DFT results

Formula, Space group, Method, Energy of formation [eV per atom]
NbRu3O8, Cmmm, revPBE, -1.37